DFT results

DFT-PBEsol predicts that the (001) surface of WMo2Si6 in C222 (13.2 Å film) has a specific surface energy of 2.2 J m-2. EAM (force field) gives NiTi$_2$(111) surface in Fm$\bar{3}$m, cubic (16.7 Å film) a specific surface energy of 1.2 J m-2. DFT-r2SCAN gives β-N$_4$Si$_3$(0001) surface in P6$_3$/m, hexagonal (4.4 Å film) (remark: doubtful: it includes the strain energy of another functional's geometry) a specific surface energy of 3.2 J m-2. Experimentally, N4Si3 (phase not stated) has a mean surface energy of 1.8 J/m² (powder, clean, not oxidised). rigid-ion Morse (force field) gives MgO$_3$Si(100) surface in C2/m, monoclinic (18.5 Å film) a specific surface energy of 0.9 J m-2. DFT-r2SCAN gives hexagonal Cl$_3$La(0001) surface (8.7 Å film) a specific surface energy of 0.4 J m-2. PET-MAD-S 1.6+D3(BJ) (machine-learned potential) predicts that K2NiF4-type O$_4$Sr$_2$Ti(001) surface (18.8 Å film) has a specific surface energy of 0.9 J m-2. PET-OMAD-S (machine-learned potential) predicts that N$_6$Nb$_3$TaV$_2$(10$\bar{1}$0) surface in P$\bar{6}$2m, hexagonal (8.7 Å film) has a specific surface energy of 2.8 J m-2. WC predicts that HfN$_2$Zr(110) surface in P4/mmm, tetragonal (6.8 Å film) (remark: doubtful: it includes the strain energy of another functional's geometry) has a specific surface energy of 1.7 J m-2. MACE-MPA-0 (machine-learned potential) predicts that the (010) surface of MnVP2 in Pmn21 (10.6 Å film) has a specific surface energy of 2.1 J m-2. DFT-r2SCAN gives alpha-H$_2$Mg(001) surface (6.0 Å film) (remark: doubtful: it includes the strain energy of another functional's geometry) a specific surface energy of 0.8 J m-2. DFT (LDA) predicts that alpha-NaFeO2-type HfN$_2$Sr(11$\bar{2}$0) surface (8.2 Å film) has a specific surface energy of 1.9 J m-2. DFT-PBEsol gives the (100) surface of ThSb2 in P4/nmm (10.9 Å film) a specific surface energy of 1.2 J m-2. DFT-PBE predicts that the (11-20) surface of FePd in R-3m (6.8 Å film) has a specific surface energy of 1.7 J m-2. DFT-r2SCAN gives HgPt$_3$(111) surface in Pm$\bar{3}$m, cubic (11.5 Å film) a specific surface energy of 1.1 J m-2. DFT-r2SCAN gives the (110) surface of Heusler TiAlRu2 in Fm-3m (8.5 Å film) (remark: doubtful: it includes the strain energy of another functional's geometry) a specific surface energy of 2.5 J m-2. PET-OMat-S (machine-learned potential) predicts that AgCoSn$_2$(100) surface in Pmn2$_1$, orthorhombic (7.8 Å film) has a specific surface energy of 0.4 J m-2.